Computed values

When AuAl in No. 11 is calculated with GGA-PBE, the density of states within about 0.4 eV of the Fermi energy is 0.260 states/eV per atom.
We ran r2SCAN+rVV10 on TiTa2Al9 in No. 12 and found that its density of states within about 0.4 eV of the Fermi energy is 0.243 states/eV per atom.
When theta-CuGa2 in No. 123 is calculated with GGA-PBEsol, the density of states within about 0.4 eV of the Fermi energy is 0.250 states/eV per atom.
We ran r2SCAN+D3(BJ) on Nb2W2SSe7 in No. 6 (remark: doubtful) and found that its density of states within about 0.4 eV of the Fermi energy is 0.347 states/eV per atom.
We ran GGA-PBE on a neutral boron monovacancy in AlB2-type TiB2 (24-site supercell) and found that its density of states within about 0.4 eV of the Fermi energy is 0.269 states/eV per atom.
When a neutral germanium monovacancy (next to 3 Co and 6 Ti) in Ti3Co3Ge2Si in No. 143 (27-site supercell) is calculated with r2SCAN+rVV10, the density of states within about 0.4 eV of the Fermi energy is 0.607 states/eV per atom.
When Ag3AsO4 in No. 218 is calculated with GGA-PBEsol (remark: doubtful), the density of states within about 0.4 eV of the Fermi energy is 0.096 states/eV per atom.
We ran LDA on a neutral Te vacancy (next to 3 W) in NbWTe4 in P-6m2 (24-atom cell) (remark: doubtful) and found that its density of states within about 0.4 eV of the Fermi energy is 0.566 states/eV per atom.
We ran LDA on a silver dopant on a gold site in CaAu2Cd in No. 225 (1 out of 16) and found that its density of states within about 0.4 eV of the Fermi energy is 0.369 states/eV per atom.
When a neutral nitrogen-on-zinc antisite in Mg3ZnN in No. 166 (40-site supercell) is calculated with GGA-PBE (remark: doubtful), the density of states within about 0.4 eV of the Fermi energy is 0.308 states/eV per atom.
We ran r²SCAN on PdPtSi2 in P21/m and found that its density of states within about 0.4 eV of the Fermi energy is 0.229 states/eV per atom.
We ran GGA-PBEsol on a neutral hafnium monovacancy in NaCl-type HfC (32-site supercell) and found that its density of states within about 0.4 eV of the Fermi energy is 0.248 states/eV per atom.
We ran rSCAN on In6N5P in No. 156 and found that its density of states within about 0.4 eV of the Fermi energy is 0.057 states/eV per atom.
When Cd substituting for Ga in GaBi in P4/nmm (25% Cd) is calculated with GGA-PBEsol, the density of states within about 0.4 eV of the Fermi energy is 0.467 states/eV per atom.
We ran rSCAN on HfZr4Ti2N7 in No. 8 and found that its density of states within about 0.4 eV of the Fermi energy is 0.358 states/eV per atom.
When a gold dopant on a platinum site in Ir3Pt in No. 65 (1 out of 8) is calculated with GGA-PBE, the density of states within about 0.4 eV of the Fermi energy is 1.237 states/eV per atom.
We ran GGA-PBE on a manganese dopant on a tungsten site in WGeSi in No. 107 (1 out of 9) and found that its density of states within about 0.4 eV of the Fermi energy is 0.248 states/eV per atom, its spin polarisation near the Fermi level is 13.61 %, its net spin magnetic moment per cell is 1.221 μB and its largest atomic spin magnetic moment is 1.359 μB.
When a neutral C vacancy in Ge5Si2C in P3m1 (32-atom cell) is calculated with rev-vdW-DF2, the density of states within about 0.4 eV of the Fermi energy is 0.196 states/eV per atom.
When a neutral carbon monovacancy (site 3 of 4) in GeSi4C4Sn in No. 156 (30-site supercell) is calculated with LDA, the density of states within about 0.4 eV of the Fermi energy is 0.119 states/eV per atom.
We ran r²SCAN on Hf substituting for Zr in ZrWCO in R3m (1 in 7) and found that its density of states within about 0.4 eV of the Fermi energy is 0.311 states/eV per atom.
We ran GGA-PBE on a neutral tantalum monovacancy in a sheet of TaNbS2Se2 (36-site supercell) and found that its density of states within about 0.4 eV of the Fermi energy is 0.437 states/eV per atom.
We ran r2SCAN+rVV10 on LiAg in No. 123 (remark: doubtful) and found that its density of states within about 0.4 eV of the Fermi energy is 0.252 states/eV per atom.
We ran GGA-PBE on neutral boron at an interstitial site in δ-Pd2Al3 in No. 164 (30-site supercell) and found that its density of states within about 0.4 eV of the Fermi energy is 0.266 states/eV per atom.
We ran LAK on N substituting for C in Ti3C2Si in P63/mmc (25% N) and found that its density of states within about 0.4 eV of the Fermi energy is 0.330 states/eV per atom.
We ran GGA-PBE on WCrP2 in No. 156 and found that its density of states within about 0.4 eV of the Fermi energy is 0.564 states/eV per atom.
We ran GGA-PBE on a neutral W vacancy in W2MoSi6 in C2/m (27-atom cell) and found that its density of states within about 0.4 eV of the Fermi energy is 0.153 states/eV per atom.
We ran GGA-PBEsol on GdFe3 in No. 166 and found that its density of states within about 0.4 eV of the Fermi energy is 1.218 states/eV per atom, its spin polarisation near the Fermi level is -20.86 % and its largest atomic spin magnetic moment is 6.821 μB.
We ran GGA-PBE on a neutral O vacancy (next to 2 Ti and 1 V) in TiVO4 in Cmmm (24-atom cell) and found that its density of states within about 0.4 eV of the Fermi energy is 0.476 states/eV per atom, its spin polarisation near the Fermi level is 86.61 %, its net spin magnetic moment per cell is 5.998 μB and its largest atomic spin magnetic moment is 1.435 μB.
We ran GGA-PBE on WN in No. 156 and found that its density of states within about 0.4 eV of the Fermi energy is 0.660 states/eV per atom.
When Sn2Si3CGe4 in No. 44 is calculated with r²SCAN, the density of states within about 0.4 eV of the Fermi energy is 0.113 states/eV per atom.
We ran GGA-PBEsol on an aluminum dopant on a silicon site (site 3 of 4) in TiPdNi2Si4 in No. 6 (25% Al substitution) and found that its density of states within about 0.4 eV of the Fermi energy is 0.605 states/eV per atom.
When Ta5NbC3 in No. 8 is calculated with r²SCAN, the density of states within about 0.4 eV of the Fermi energy is 0.258 states/eV per atom.